- porous organosilicate glass (SiCOH) with two methyl groups to three Si (modelled as Si27C18O45H54), one HF molecule, at one cell's bottleneck, centred 2.18 Å from the nearest atom of the undisturbed glass, closest contact H to H 2.25 Å: transition-state theory on r2SCAN+rVV10 (remark: not checked against measurements; the glass is a bond-switching model; may hold only below about 10^4 Pa; a lower path may be missing; uncertain by an order of magnitude or more; a real film may be far more permeable) common logarithm of that cell's permeation coefficient in mol/(m s Pa) for a dilute gas at 25 °C -10.3
- hydrogen-free a-SiOC containing 9 at.% carbon (Si42C10O64 cell), one Xe atom: transition-state theory on r2SCAN+rVV10 (remark: not checked against measurements; the glass is a bond-switching model; may hold only below about 10^3 Pa; uncertain by an order of magnitude or more; a real film may be far more permeable; in some cells the top is approximate, as no saddle converged) lg P at 25 °C (permeability P in mol/(m·s·Pa), dilute permeant, median over 5 cells) -49.4
- amorphous HfO2, one H2 molecule: transition-state theory on r2SCAN on r2SCAN+rVV10 geometries (remark: not checked against measurements; a learned potential made the glass; for the intact gas, which may also react with the glass; uncertain by an order of magnitude or more; a real film may be far more permeable; in some cells the gas reacts beyond the saddle, or a lower path may be missing) lg P at 25 °C (permeability P in mol/(m·s·Pa), dilute permeant, median over 5 cells) -51.4, lg P at 200 °C (permeability P in mol/(m·s·Pa), dilute permeant, median over 5 cells) -37.5, lg P at 400 °C (permeability P in mol/(m·s·Pa), dilute permeant, median over 5 cells) -30.5
- OSG (SiCOH) with a Si-CH2-Si to Si-O-Si ratio of 1:3 (Si32C16O48H32 cell), one HF molecule, single-cell bottleneck, center-to-nearest-atom distance 2.26 Å in the pristine glass, closest gas–glass approach 1.99 Å between H and H: transition-state theory on r2SCAN+rVV10 (remark: not checked against measurements; the glass is a bond-switching model; uncertain by an order of magnitude or more; a real film may be far more permeable) common logarithm of that cell's permeation coefficient in mol/(m s Pa) for a dilute gas at 200 °C -11.1, common logarithm of that cell's permeation coefficient in mol/(m s Pa) for a dilute gas at 400 °C -11.8
- SiO2 (amorphous, low density), one H2O molecule, at one supercell's bottleneck, with a closest H–O contact of 2.25 Å and its centre 3.12 Å from the nearest atom of the empty host: transition-state theory on r2SCAN+rVV10 (remark: not checked against measurements; the glass is a bond-switching model; a lower path may be missing; uncertain by an order of magnitude or more; a real film may be far more permeable) common logarithm of that cell's permeation coefficient in mol/(m s Pa) for a dilute gas at 200 °C -11.4, common logarithm of that cell's permeation coefficient in mol/(m s Pa) for a dilute gas at 400 °C -11.9, common logarithm of that cell's permeation coefficient in mol/(m s Pa) for a dilute gas at 900 °C -12.3
- borophosphosilicate glass (Si28B6P4O75, B:P:Si = 3:2:14), one Kr atom: transition-state theory on r2SCAN+rVV10 (remark: not checked against measurements; the glass is a bond-switching model; uncertain by an order of magnitude or more; a real film may be far more permeable; in some cells counted from a lower form of the glass) lg P at 25 °C (permeability P in mol/(m·s·Pa), dilute permeant, median over 5 cells) -40.4, lg P at 200 °C (permeability P in mol/(m·s·Pa), dilute permeant, median over 5 cells) -30.7, lg P at 400 °C (permeability P in mol/(m·s·Pa), dilute permeant, median over 5 cells) -25.8, lg P at 900 °C (permeability P in mol/(m·s·Pa), dilute permeant, median over 5 cells) -20.8
- amorphous phase of InGaZnO4, one He atom, at one cell's limiting aperture, a ring window of 3 Ga, 1 Zn and 4 O atoms, centered 1.67 Å from the closest atom of the undeformed glass, nearest contact He–O 2.05 Å: transition-state theory on r2SCAN+rVV10 (remark: not checked against measurements; a learned potential made the glass; uncertain by an order of magnitude or more; a real film may be far more permeable) common logarithm of that cell's permeation coefficient in mol/(m s Pa) for a dilute gas at 25 °C -37.7, common logarithm of that cell's permeation coefficient in mol/(m s Pa) for a dilute gas at 200 °C -28.7, common logarithm of that cell's permeation coefficient in mol/(m s Pa) for a dilute gas at 400 °C -24.2
- organosilicate glass (SiCOH) with one methyl group to each Si (modelled as Si22C22O33H66), one CH4 molecule, at one cell's bottleneck, centred 2.01 Å from the nearest atom of the undisturbed glass, closest contact H to H 2.11 Å: transition-state theory on r2SCAN+rVV10 (remark: not checked against measurements; the glass is a bond-switching model; what the saddle joins is unconfirmed; a lower path may be missing; the top is approximate, as no saddle converged; uncertain by an order of magnitude or more; a real film may be far more permeable) common logarithm of that cell's permeation coefficient in mol/(m s Pa) for a dilute gas at 25 °C -16.3, common logarithm of that cell's permeation coefficient in mol/(m s Pa) for a dilute gas at 200 °C -15.4, common logarithm of that cell's permeation coefficient in mol/(m s Pa) for a dilute gas at 400 °C -14.9
- amorphous Si46N32C26H28 (SiCN:H, [H] = 21 at.%), one HF molecule: transition-state theory on r2SCAN on r2SCAN+rVV10 geometries (remark: not checked against measurements; the glass is a bond-switching model; for the intact gas, which may also react with the glass; may be too low, as a cell with no path isn't counted; uncertain by an order of magnitude or more; a real film may be far more permeable; in some cells the gas reacts beyond the saddle, or one of the path's saddles is unconfirmed, so the barrier may be too low) lg P at 200 °C (permeability P in mol/(m·s·Pa), dilute permeant, median over 3 cells) -20.4, lg P at 400 °C (permeability P in mol/(m·s·Pa), dilute permeant, median over 3 cells) -18.7
- amorphous Si36N22C28H54 (SiCN:H, [H] = 39 at.%), one HF molecule, single-cell bottleneck, center-to-nearest-atom distance 2.02 Å in the pristine glass, closest gas–glass approach 1.86 Å between H and H: transition-state theory on r2SCAN+rVV10 (remark: not checked against measurements; the glass is a bond-switching model; may hold only below about 10^-1 Pa; for the intact gas, which may also react with the glass; a lower path may be missing; uncertain by an order of magnitude or more; a real film may be far more permeable) common logarithm of that cell's permeation coefficient in mol/(m s Pa) for a dilute gas at 25 °C -11.4
- fluorosilicate glass (SiOF) with 7% F (modelled as Si36F8O68), one N2 molecule, at one cell's bottleneck, centred 2.49 Å from the nearest atom of the undisturbed glass, closest contact N to F 2.69 Å: transition-state theory on r2SCAN+rVV10 (remark: not checked against measurements; the glass is a bond-switching model; uncertain by an order of magnitude or more; a real film may be far more permeable) common logarithm of that cell's permeation coefficient in mol/(m s Pa) for a dilute gas at 25 °C -17.9, common logarithm of that cell's permeation coefficient in mol/(m s Pa) for a dilute gas at 200 °C -16.6, common logarithm of that cell's permeation coefficient in mol/(m s Pa) for a dilute gas at 400 °C -15.9, common logarithm of that cell's permeation coefficient in mol/(m s Pa) for a dilute gas at 900 °C -15.1
- hydrogenated amorphous silicon carbide (a-SiC:H, 42 at.% H, Si40C44H60 cell), one N2 molecule, at one supercell's bottleneck, with a closest N–H contact of 2.11 Å and its centre 1.39 Å from the nearest atom of the empty host: transition-state theory on r2SCAN+rVV10 (remark: not checked against measurements; the glass is a bond-switching model; uncertain by an order of magnitude or more; a real film may be far more permeable) common logarithm of that cell's permeation coefficient in mol/(m s Pa) for a dilute gas at 25 °C -34.3, common logarithm of that cell's permeation coefficient in mol/(m s Pa) for a dilute gas at 200 °C -27.2, common logarithm of that cell's permeation coefficient in mol/(m s Pa) for a dilute gas at 400 °C -23.5
- amorphous SiOCN with 11% H (modelled as Si40O40N18C10H14), one NO molecule, at one cell's bottleneck, in a ring of 7 Si, 2 N and 5 O atoms, centred 1.8 Å from the nearest atom of the undisturbed glass, closest contact N to O 2.40 Å: transition-state theory on r2SCAN+rVV10 (remark: not checked against measurements; the glass is a bond-switching model; the search can miss sites where the gas takes an electron or reacts; may hold only below about 10^5 Pa; uncertain by an order of magnitude or more; a real film may be far more permeable) common logarithm of that cell's permeation coefficient in mol/(m s Pa) for a dilute gas at 25 °C -43.3
- amorphous phase of GeS2, one H2 molecule: transition-state theory on PBE0-D3(BJ) on r2SCAN+rVV10 geometries (remark: not checked against measurements; a learned potential made the glass; uncertain by an order of magnitude or more; a real film may be far more permeable; in some cells the top is approximate, as no saddle converged, or one of the path's saddles is unconfirmed, so the barrier may be too low) lg P at 25 °C (permeability P in mol/(m·s·Pa), dilute permeant, median over 5 cells) -16.3, lg P at 200 °C (permeability P in mol/(m·s·Pa), dilute permeant, median over 5 cells) -14.9, lg P at 400 °C (permeability P in mol/(m·s·Pa), dilute permeant, median over 5 cells) -14.1
- OSG (SiCOH) with one methyl group per three Si atoms (modeled as Si30C10O55H30), one He atom: transition-state theory on rev-vdW-DF2 on r2SCAN+rVV10 geometries (remark: not checked against measurements; the glass is a bond-switching model; uncertain by an order of magnitude or more; a real film may be far more permeable; in some cells the top is approximate, as no saddle converged, or what the saddle joins is unconfirmed) lg P at 25 °C (permeability P in mol/(m·s·Pa), dilute permeant, median over 5 cells) -15.3, lg P at 200 °C (permeability P in mol/(m·s·Pa), dilute permeant, median over 5 cells) -14.3, lg P at 400 °C (permeability P in mol/(m·s·Pa), dilute permeant, median over 5 cells) -13.8
- P-doped silica glass (PSG, atomic P/Si = 1/8, Si32P4O74 supercell), one Kr atom: transition-state theory on r2SCAN+rVV10 (remark: not checked against measurements; the glass is a bond-switching model; uncertain by an order of magnitude or more; a real film may be far more permeable; in some cells the gas only turns or shifts at the saddle, or counted from a lower form of the glass) lg P at 25 °C (permeability P in mol/(m·s·Pa), dilute permeant, median over 5 cells) -40.0, lg P at 200 °C (permeability P in mol/(m·s·Pa), dilute permeant, median over 5 cells) -30.5, lg P at 400 °C (permeability P in mol/(m·s·Pa), dilute permeant, median over 5 cells) -25.7, lg P at 900 °C (permeability P in mol/(m·s·Pa), dilute permeant, median over 5 cells) -20.8